Calculated properties

compound	case	method	remark	result
gaseous Ge(SiH3)2	name: bis(silyl)germanium	binary-encounter-Bethe (BEB) theory on Hartree-Fock orbitals with an ωB97M-V threshold	not checked against measurements	peak total electron-impact ionization cross section 13.3 Å²; electron energy at the peak of the ionization cross section 54 eV
gaseous H2NCH2CH2NH2	name: ethylenediamine	binary-encounter-Bethe (BEB) theory on Hartree-Fock orbitals with an ωB97M-V threshold	-	peak total electron-impact ionization cross section 10.4 Å²
gaseous SnMe3(NH2)	name: amidotrimethyltin	binary-encounter-Bethe (BEB) theory on Hartree-Fock orbitals with an ωB97M-V threshold	not checked against measurements	peak total electron-impact ionization cross section 15.4 Å²; electron energy at the peak of the ionization cross section 70 eV
gaseous BHBr2	name: dibromoborane	binary-encounter-Bethe (BEB) theory on Hartree-Fock orbitals with an ωB97M-V threshold	not checked against measurements	peak total electron-impact ionization cross section 9.78 Å²; electron energy at the peak of the ionization cross section 64 eV
gaseous IrCp(NCMe)	name: (acetonitrile)(cyclopentadienyl)iridium	binary-encounter-Bethe (BEB) theory on Hartree-Fock orbitals with an ωB97M-V threshold	not checked against measurements; Hartree-Fock's electronic state may differ from DFT's	peak total electron-impact ionization cross section 25.4 Å²; electron energy at the peak of the ionization cross section 70 eV
gaseous Sb(CF3)Cl2	name: dichloro(trifluoromethyl)antimony	binary-encounter-Bethe (BEB) theory on Hartree-Fock orbitals with an ωB97M-V threshold	not checked against measurements	peak total electron-impact ionization cross section 13.3 Å²; electron energy at the peak of the ionization cross section 84 eV
gaseous CaBr	name: calcium monobromide	binary-encounter-Bethe (BEB) theory on Hartree-Fock orbitals with an ωB97M-V threshold	not checked against measurements	peak total electron-impact ionization cross section 9.53 Å²; electron energy at the peak of the ionization cross section 42 eV
gaseous Sc(NH2)	name: amidoscandium	binary-encounter-Bethe (BEB) theory on Hartree-Fock orbitals with an ωB97M-V threshold	not checked against measurements; its ionization threshold is unsure; Hartree-Fock's electronic state may differ from DFT's	peak total electron-impact ionization cross section 7.84 Å²; electron energy at the peak of the ionization cross section 55 eV
gaseous SbH2(NMe2)	name: (dimethylamido)dihydridoantimony	binary-encounter-Bethe (BEB) theory on Hartree-Fock orbitals with an ωB97M-V threshold	not checked against measurements	peak total electron-impact ionization cross section 13.3 Å²; electron energy at the peak of the ionization cross section 67 eV
gaseous CH2NH2	name: aminomethyl radical	binary-encounter-Bethe (BEB) theory on Hartree-Fock orbitals with an ωB97M-V threshold	-	peak total electron-impact ionization cross section 5.50 Å²
gaseous HfOF	name: fluorooxohafnium	binary-encounter-Bethe (BEB) theory on Hartree-Fock orbitals with an ωB97M-V threshold	not checked against measurements; Hartree-Fock's electronic state may differ from DFT's	peak total electron-impact ionization cross section 6.66 Å²; electron energy at the peak of the ionization cross section 85 eV
gaseous SnH(NH2)	name: amidohydridotin	binary-encounter-Bethe (BEB) theory on Hartree-Fock orbitals with an ωB97M-V threshold	not checked against measurements	peak total electron-impact ionization cross section 7.46 Å²; electron energy at the peak of the ionization cross section 58 eV
gaseous SnH2Et2	name: diethyldihydridotin	binary-encounter-Bethe (BEB) theory on Hartree-Fock orbitals with an ωB97M-V threshold	not checked against measurements	peak total electron-impact ionization cross section 15.9 Å²; electron energy at the peak of the ionization cross section 68 eV
gaseous ReO3H	name: hydridotrioxorhenium	binary-encounter-Bethe (BEB) theory on Hartree-Fock orbitals with an ωB97M-V threshold	not checked against measurements; Hartree-Fock's electronic state may differ from DFT's	peak total electron-impact ionization cross section 7.63 Å²; electron energy at the peak of the ionization cross section 99 eV
gaseous MgBr2	name: magnesium dibromide	binary-encounter-Bethe (BEB) theory on Hartree-Fock orbitals with an ωB97M-V threshold	not checked against measurements	peak total electron-impact ionization cross section 10.9 Å²; electron energy at the peak of the ionization cross section 57 eV
gaseous Ir(acac)(CO)2	name: (acetylacetonato)dicarbonyliridium	binary-encounter-Bethe (BEB) theory on Hartree-Fock orbitals with an ωB97M-V threshold	not checked against measurements; Hartree-Fock's electronic state may differ from DFT's	peak total electron-impact ionization cross section 24.0 Å²; electron energy at the peak of the ionization cross section 86 eV